Simulation summary

[PET-MAD (a learned potential)] oxygen on Ti(0001) at +3% strain: O chemisorption energy at 1/4 ML = -7.34 eV, differential adsorption energy of oxygen on going from 1/4 to 1/2 monolayer = -7.19 eV, differential O adsorption energy from 1/2 to 1 ML = -6.36 eV, ν⊥(O) at 1/4 ML = 490 cm^-1
[the mean of r²SCAN and BEEF-vdW] oxygen adlayer on an Ir(111) slab strained by +2%: O chemisorption energy at 1/4 ML = -1.75 eV, differential adsorption energy of oxygen on going from 1/4 to 1/2 monolayer = -1.39 eV, differential O adsorption energy from 1/2 to 1 ML = -0.652 eV, work function change at 1/4 ML = 0.13 eV, ν⊥(O) at 1/4 ML = 457 cm^-1, swap energy of the two topmost layers of the oxygen-covered surface = 0.00 eV atom⁻¹
[r²SCAN (our DFT code, four layers)] oxygen on Hf(0001) at +3% strain: O chemisorption energy at 1/4 ML = -6.48 eV, differential adsorption energy of oxygen on going from 1/4 to 1/2 monolayer = -6.32 eV, differential O adsorption energy from 1/2 to 1 ML = -5.55 eV, work function change at 1/4 ML = -0.35 eV
[PET-MAD (a learned potential)] O on Pt/Ag/Pt(111) (ε = +3%): O chemisorption energy at 1/4 ML = -2.49 eV, differential adsorption energy of oxygen on going from 1/4 to 1/2 monolayer = -1.54 eV, differential O adsorption energy from 1/2 to 1 ML = -0.164 eV, ν⊥(O) at 1/4 ML = 392 cm^-1
[PET-MAD (a learned potential)] O/Re/Ir/Re(0001): O chemisorption energy at 1/4 ML = -4.46 eV, differential adsorption energy of oxygen on going from 1/4 to 1/2 monolayer = -4.40 eV, differential O adsorption energy from 1/2 to 1 ML = -3.90 eV, ν⊥(O) at 1/4 ML = 525 cm^-1
[PET-MAD (a learned potential)] O adsorbed on monolayer Rh on Pt(111): O chemisorption energy at 1/4 ML = -3.27 eV, differential adsorption energy of oxygen on going from 1/4 to 1/2 monolayer = -2.96 eV, differential O adsorption energy from 1/2 to 1 ML = -2.17 eV, ν⊥(O) at 1/4 ML = 446 cm^-1
[PET-MAD (a learned potential)] O on Cr/V/Cr(110) (ε = +1%): O chemisorption energy at 1/4 ML = -5.88 eV, differential adsorption energy of oxygen on going from 1/4 to 1/2 monolayer = -4.82 eV, differential O adsorption energy from 1/2 to 1 ML = -3.99 eV, ν⊥(O) at 1/4 ML = 503 cm^-1
[PET-MAD (a learned potential)] O on Hf/Zr/Hf(0001) (ε = +2%): O chemisorption energy at 1/4 ML = -7.45 eV, differential adsorption energy of oxygen on going from 1/4 to 1/2 monolayer = -7.00 eV, differential O adsorption energy from 1/2 to 1 ML = -6.54 eV, ν⊥(O) at 1/4 ML = 450 cm^-1
[r²SCAN (our DFT code, free layers: 3, k points: 12, layers: 6, spin orbit: False)] O/Pt/Pt/Al(111): O chemisorption energy at 1/4 ML = -1.28 eV, work function change at 1/4 ML = -0.15 eV, ν⊥(O) at 1/4 ML = 445 cm^-1
[the mean of r²SCAN and BEEF-vdW] O on Pt/Ir/Pt(111) (ε = +2.5%): O chemisorption energy at 1/4 ML = -1.13 eV, differential adsorption energy of oxygen on going from 1/4 to 1/2 monolayer = -0.793 eV, differential O adsorption energy from 1/2 to 1 ML = 0.0395 eV, ν⊥(O) at 1/4 ML = 394 cm^-1, swap energy of the two topmost layers of the oxygen-covered surface = -0.14 eV atom⁻¹
[HSE06 (our DFT code)] O adsorbed on monolayer Ti on W(110): O chemisorption energy at 1/4 ML = -6.28 eV, work function change at 1/4 ML = -0.22 eV
[PET-MAD (a learned potential)] O/Pt(1 ML)/Ir/Ru(0001) (ε = +6%): O chemisorption energy at 1/4 ML = -2.17 eV, differential adsorption energy of oxygen on going from 1/4 to 1/2 monolayer = -1.59 eV, differential O adsorption energy from 1/2 to 1 ML = -0.62 eV, ν⊥(O) at 1/4 ML = 413 cm^-1
[PET-MAD (a learned potential)] oxygen adlayer on a Pb(111) slab strained by +6%: O chemisorption energy at 1/4 ML = -2.52 eV, differential adsorption energy of oxygen on going from 1/4 to 1/2 monolayer = -2.61 eV, differential O adsorption energy from 1/2 to 1 ML = -2.62 eV, ν⊥(O) at 1/4 ML = 210 cm^-1
[HSE06 (VASP)] oxygen adlayer on a Pd(111) slab strained by +4%: O chemisorption energy at 1/4 ML = -1.46 eV, differential adsorption energy of oxygen on going from 1/4 to 1/2 monolayer = -0.906 eV, work function change at 1/4 ML = 0.72 eV
[the mean of r²SCAN and BEEF-vdW] O/Ru(1 ML)/Ir(111) (ε = +7.5%): O chemisorption energy at 1/4 ML = -3.37 eV, differential adsorption energy of oxygen on going from 1/4 to 1/2 monolayer = -2.59 eV, work function change at 1/4 ML = 0.27 eV, ν⊥(O) at 1/4 ML = 411 cm^-1, swap energy of the two topmost layers of the oxygen-covered surface = 0.18 eV atom⁻¹
[PET-MAD (a learned potential)] oxygen on a monolayer of Pt on Os on Pt(111) at +0.5% strain: O chemisorption energy at 1/4 ML = -1.89 eV, differential adsorption energy of oxygen on going from 1/4 to 1/2 monolayer = -1.12 eV, differential O adsorption energy from 1/2 to 1 ML = -0.307 eV, ν⊥(O) at 1/4 ML = 419 cm^-1
[HSE06 (our DFT code, free layers: 2, k points: 12, layers: 4)] O/Ti(1 ML)/Ir(111) (ε = +4%): O chemisorption energy at 1/4 ML = -7.22 eV, work function change at 1/4 ML = 0.47 eV
[the mean of r²SCAN and BEEF-vdW] O/Pt(1 ML)/Ag/Pd(111): O chemisorption energy at 1/4 ML = -1.02 eV, differential adsorption energy of oxygen on going from 1/4 to 1/2 monolayer = -0.121 eV, differential O adsorption energy from 1/2 to 1 ML = 1.10 eV, work function change at 1/4 ML = -0.17 eV, ν⊥(O) at 1/4 ML = 459 cm^-1, swap energy of the two topmost layers of the oxygen-covered surface = 0.41 eV atom⁻¹
[PET-MAD (a learned potential)] O/Ir(1 ML)/Rh/Re(0001): O chemisorption energy at 1/4 ML = -3.26 eV, differential adsorption energy of oxygen on going from 1/4 to 1/2 monolayer = -2.50 eV, differential O adsorption energy from 1/2 to 1 ML = -1.17 eV, ν⊥(O) at 1/4 ML = 490 cm^-1
[BEEF-vdW (VASP, free layers: 3, k points: 12, layers: 6)] oxygen on a monolayer of Ti on V(110) at +4% strain: O chemisorption energy at 1/4 ML = -5.46 eV, work function change at 1/4 ML = -0.15 eV
[r²SCAN (VASP, four layers)] oxygen adlayer on a Ru(0001) slab strained by -2%: O chemisorption energy at 1/4 ML = -2.89 eV, work function change at 1/4 ML = 0.18 eV, ν⊥(O) at 1/4 ML = 517 cm^-1
[r²SCAN (our DFT code, free layers: 2, k points: 12, layers: 4)] oxygen on a monolayer of Re on Os(0001) at +2% strain: O chemisorption energy at 1/4 ML = -3.87 eV, differential adsorption energy of oxygen on going from 1/4 to 1/2 monolayer = -3.72 eV, differential O adsorption energy from 1/2 to 1 ML = -3.43 eV, ν⊥(O) at 1/4 ML = 526 cm^-1
[PET-MAD (a learned potential)] O/Pb(1 ML)/Tl/Y(0001) (ε = +2.5%): O chemisorption energy at 1/4 ML = -2.12 eV, differential adsorption energy of oxygen on going from 1/4 to 1/2 monolayer = -2.32 eV, differential O adsorption energy from 1/2 to 1 ML = -2.25 eV, ν⊥(O) at 1/4 ML = 272 cm^-1
[RPA (VASP, free layers: 2, k points: 12, layers: 4)] oxygen adlayer on a Ni(111) slab strained by +4%: O chemisorption energy at 1/4 ML = -2.49 eV, differential adsorption energy of oxygen on going from 1/4 to 1/2 monolayer = -1.48 eV
[PET-MAD (a learned potential)] O/Li(110) adsorption system: O chemisorption energy at 1/4 ML = -6.21 eV, differential adsorption energy of oxygen on going from 1/4 to 1/2 monolayer = -5.81 eV, differential O adsorption energy from 1/2 to 1 ML = -5.95 eV, ν⊥(O) at 1/4 ML = 298 cm^-1
[PET-MAD (a learned potential)] O/Re(1 ML)/Ir/W(110) (ε = +5%): O chemisorption energy at 1/4 ML = -5.63 eV, differential adsorption energy of oxygen on going from 1/4 to 1/2 monolayer = -4.40 eV, differential O adsorption energy from 1/2 to 1 ML = -3.99 eV, ν⊥(O) at 1/4 ML = 412 cm^-1
[PET-MAD (a learned potential)] O/Al(1 ML)/Cu/Re(0001): O chemisorption energy at 1/4 ML = -5.21 eV, differential adsorption energy of oxygen on going from 1/4 to 1/2 monolayer = -5.29 eV, differential O adsorption energy from 1/2 to 1 ML = -6.08 eV, ν⊥(O) at 1/4 ML = 403 cm^-1
[PET-MAD (a learned potential)] O adsorbed on monolayer Al on Cu(111) (remark: a layer is far from its own lattice): O chemisorption energy at 1/4 ML = -4.85 eV, differential adsorption energy of oxygen on going from 1/4 to 1/2 monolayer = -4.82 eV, differential O adsorption energy from 1/2 to 1 ML = -4.79 eV, ν⊥(O) at 1/4 ML = 512 cm^-1
[r²SCAN (our DFT code, four layers)] O adsorbed on monolayer Pt on Au(111): O chemisorption energy at 1/4 ML = -1.69 eV, differential adsorption energy of oxygen on going from 1/4 to 1/2 monolayer = -1.07 eV, differential O adsorption energy from 1/2 to 1 ML = 0.342 eV, work function change at 1/4 ML = -0.14 eV
[r²SCAN (VASP)] oxygen adlayer on a Fe(110) slab strained by +2.5%: O chemisorption energy at 1/4 ML = -3.62 eV, differential adsorption energy of oxygen on going from 1/4 to 1/2 monolayer = -2.59 eV, differential O adsorption energy from 1/2 to 1 ML = -1.50 eV, ν⊥(O) at 1/4 ML = 477 cm^-1
[r²SCAN (VASP, four layers)] oxygen on Rh(111): O chemisorption energy at 1/4 ML = -2.08 eV, ν⊥(O) at 1/4 ML = 484 cm^-1
[r²SCAN (VASP)] oxygen adlayer on a Lu(0001) slab strained by +3%: O chemisorption energy at 1/4 ML = -6.67 eV, differential adsorption energy of oxygen on going from 1/4 to 1/2 monolayer = -6.61 eV, differential O adsorption energy from 1/2 to 1 ML = -6.49 eV, work function change at 1/4 ML = 0.13 eV